Computed values

At the r2SCAN meta-GGA level, Al1 Ba1 Si1 Zn2 in I4mm shows a number of electrons in occupied 3p states per Si atom of 3.8 and a centroid of the occupied Si 3p PDOS (EF = 0) of -2.47 eV.
At the r2SCAN meta-GGA level, Ba1 Pd1 Si2 in Cmcm shows a number of electrons in occupied 5p states per Ba atom of 6.0, a centroid of the occupied Ba 5p PDOS (EF = 0) of -13.09 eV, a number of electrons in occupied 4d states per Pd atom of 9.3, a centroid of the occupied Pd 4d PDOS (EF = 0) of -3.70 eV, a number of electrons in occupied 3p states per Si atom of 3.1 and a centroid of the occupied Si 3p PDOS (EF = 0) of -2.72 eV.
At the r2SCAN+U level, Ba2 Cr1 O4 in Pnma shows a number of electrons in occupied 5p states per Ba atom of 5.9, an occupied Ba 5p band centre relative to the VBM of -12.47 eV, a number of electrons in occupied 3d states per Cr atom of 4.0, an occupied Cr 3d band centre relative to the VBM of -3.72 eV, a number of electrons in occupied 2p states per O atom of 5.0 and an occupied O 2p band centre relative to the VBM of -3.59 eV.
At the r2SCAN+rVV10 level, La6 S2 Se1 Te3 in C2/m shows a number of electrons in occupied 5d states per La atom of 2.2, a number of electrons in occupied 4f states per La atom of 0.2, a centroid of the occupied La 4f PDOS (EF = 0) of -2.28 eV, a number of electrons in occupied 5s states per Te atom of 1.6, a centroid of the occupied Te 5s PDOS (EF = 0) of -12.06 eV and a number of electrons in occupied 5p states per Te atom of 4.4.
At the r2SCAN meta-GGA level, B4 Ba2 Ir5 in Fmmm shows a number of electrons in occupied 5p states per Ba atom of 5.9, a centroid of the occupied Ba 5p PDOS (EF = 0) of -12.84 eV, a number of electrons in occupied 5d states per Ir atom of 7.9, a centroid of the occupied Ir 5d PDOS (EF = 0) of -3.10 eV, a number of electrons in occupied 2p states per B atom of 2.6 and a centroid of the occupied B 2p PDOS (EF = 0) of -4.05 eV.
According to r2SCAN meta-GGA, F8 Pd2 Sc1 in C2/m has a number of electrons in occupied 4d states per Pd atom of 8.1, a centroid of the occupied Pd 4d PDOS (EF = 0) of -2.66 eV, a number of electrons in occupied 3d states per Sc atom of 1.0, a centroid of the occupied Sc 3d PDOS (EF = 0) of -5.38 eV, a number of electrons in occupied 2p states per F atom of 5.6 and a centroid of the occupied F 2p PDOS (EF = 0) of -4.74 eV.
At the r2SCAN meta-GGA level, Ba4 F10 Pb1 in I4/mmm shows a number of electrons in occupied 2p states per F atom of 5.8 and an occupied F 2p band centre relative to the VBM of -1.97 eV.
According to r2SCAN meta-GGA, Mg2 Pd9 Y1 in P4/mmm has a number of electrons in occupied 4d states per Y atom of 2.0, a centroid of the occupied Y 4d PDOS (EF = 0) of -2.86 eV, a number of electrons in occupied 4d states per Pd atom of 9.4 and a centroid of the occupied Pd 4d PDOS (EF = 0) of -2.55 eV.
According to r2SCAN meta-GGA, Co4 In1 Y4 in C2/m has a number of electrons in occupied 5p states per In atom of 2.5 and a centroid of the occupied In 5p PDOS (EF = 0) of -2.41 eV.
According to r2SCAN+rVV10, Cs2GdYTe4 in P-3m1 has a number of electrons in occupied 5s states per Te atom of 1.7, an occupied Te 5s band centre relative to the VBM of -10.08 eV, a number of electrons in occupied 5p states per Te atom of 4.8 and an occupied Te 5p band centre relative to the VBM of -1.52 eV.
At the r2SCAN+rVV10 level, C12H12AgCuN3O7 in P-1 shows a number of electrons in occupied 4d states per Ag atom of 9.8, an occupied Ag 4d band centre relative to the VBM of -1.98 eV, a number of electrons in occupied 3d states per Cu atom of 9.2, an occupied Cu 3d band centre relative to the VBM of -2.19 eV, a number of electrons in occupied 2p states per C atom of 2.6 and an occupied C 2p band centre relative to the VBM of -5.48 eV.
According to r2SCAN meta-GGA, In6 O12 Te1 in R-3 has a number of electrons in occupied 5s states per In atom of 0.5, an occupied In 5s band centre relative to the VBM of -4.50 eV, a number of electrons in occupied 5p states per In atom of 0.7, an occupied In 5p band centre relative to the VBM of -2.82 eV, a number of electrons in occupied 5s states per Te atom of 0.7 and an occupied Te 5s band centre relative to the VBM of -9.04 eV.
According to r2SCAN+rVV10, Ag1 Al1 S1 Te1 in I2_12_12_1 has a number of electrons in occupied 4d states per Ag atom of 9.9, an occupied Ag 4d band centre relative to the VBM of -3.46 eV, a number of electrons in occupied 3p states per Al atom of 1.7, a number of electrons in occupied 5s states per Te atom of 1.7, an occupied Te 5s band centre relative to the VBM of -11.15 eV and a number of electrons in occupied 5p states per Te atom of 4.6.
According to r2SCAN meta-GGA, Cu1 Ni3 in I4/mmm has a number of electrons in occupied 3d states per Ni atom of 8.8, a centroid of the occupied Ni 3d PDOS (EF = 0) of -2.12 eV, a number of electrons in occupied 3d states per Cu atom of 9.7 and a centroid of the occupied Cu 3d PDOS (EF = 0) of -3.12 eV.
At the r2SCAN meta-GGA level, Ca2 In2 Mg2 Sr1 in R-3m shows a number of electrons in occupied 5s states per In atom of 1.6, a centroid of the occupied In 5s PDOS (EF = 0) of -5.40 eV, a number of electrons in occupied 5p states per In atom of 4.0 and a centroid of the occupied In 5p PDOS (EF = 0) of -1.28 eV.
According to r2SCAN meta-GGA, Cd1 Cs3 F9 Hg2 in P-3m1 has a number of electrons in occupied 5p states per Cs atom of 6.0, an occupied Cs 5p band centre relative to the VBM of -5.89 eV, a number of electrons in occupied 5d states per Hg atom of 9.9, an occupied Hg 5d band centre relative to the VBM of -4.21 eV, a number of electrons in occupied 4d states per Cd atom of 9.9 and an occupied Cd 4d band centre relative to the VBM of -5.82 eV.
According to r2SCAN meta-GGA, Al1 Cd1 Cu1 S3 in Cm has a number of electrons in occupied 3d states per Cu atom of 9.8, an occupied Cu 3d band centre relative to the VBM of -1.61 eV, a number of electrons in occupied 4d states per Cd atom of 10, an occupied Cd 4d band centre relative to the VBM of -9.09 eV, a number of electrons in occupied 3p states per Al atom of 1.6 and a number of electrons in occupied 3p states per S atom of 5.0.
According to r2SCAN meta-GGA, Ag1 In3 La2 Pt2 Y1 in Amm2 has a number of electrons in occupied 5d states per La atom of 2.2, a centroid of the occupied La 5d PDOS (EF = 0) of -2.45 eV, a number of electrons in occupied 4f states per La atom of 0.2, a centroid of the occupied La 4f PDOS (EF = 0) of -1.83 eV, a number of electrons in occupied 4d states per Y atom of 1.9 and a centroid of the occupied Y 4d PDOS (EF = 0) of -2.41 eV.
According to r2SCAN meta-GGA, Ir19 Si12 Y5 in P-62m has a number of electrons in occupied 4d states per Y atom of 2.1, a centroid of the occupied Y 4d PDOS (EF = 0) of -3.22 eV, a number of electrons in occupied 5d states per Ir atom of 8.1, a centroid of the occupied Ir 5d PDOS (EF = 0) of -3.48 eV, a number of electrons in occupied 3p states per Si atom of 2.8 and a centroid of the occupied Si 3p PDOS (EF = 0) of -4.76 eV.
At the r2SCAN meta-GGA level, Au6 Cu1 Zn5 in Cmmm shows a number of electrons in occupied 3d states per Cu atom of 9.8, a centroid of the occupied Cu 3d PDOS (EF = 0) of -2.60 eV, a number of electrons in occupied 5d states per Au atom of 9.8, a centroid of the occupied Au 5d PDOS (EF = 0) of -5.08 eV, a number of electrons in occupied 3d states per Zn atom of 10 and a centroid of the occupied Zn 3d PDOS (EF = 0) of -7.88 eV.
According to r2SCAN meta-GGA, Cu3Co3S8 in R-3m has a number of electrons in occupied 3d states per Cu atom of 9.5, a centroid of the occupied Cu 3d PDOS (EF = 0) of -3.11 eV, a number of electrons in occupied 3d states per Co atom of 7.6, a centroid of the occupied Co 3d PDOS (EF = 0) of -2.00 eV, a number of electrons in occupied 3p states per S atom of 4.6 and a centroid of the occupied S 3p PDOS (EF = 0) of -3.97 eV.
At the r2SCAN meta-GGA level, B4 Cd3 O12 Pb3 in P6_3/m shows a number of electrons in occupied 6s states per Pb atom of 1.8, an occupied Pb 6s band centre relative to the VBM of -5.56 eV, a number of electrons in occupied 6p states per Pb atom of 1.0, an occupied Pb 6p band centre relative to the VBM of -3.00 eV, a number of electrons in occupied 4d states per Cd atom of 9.9 and an occupied Cd 4d band centre relative to the VBM of -6.42 eV.
At the r2SCAN meta-GGA level, Bi3AuO7 in C2221 shows a number of electrons in occupied 2p states per O atom of 4.9 and a centroid of the occupied O 2p PDOS (EF = 0) of -3.23 eV.
At the r2SCAN meta-GGA level, Au2 P2 Pb1 in Cmcm shows a number of electrons in occupied 3p states per P atom of 3.5 and a centroid of the occupied P 3p PDOS (EF = 0) of -5.29 eV.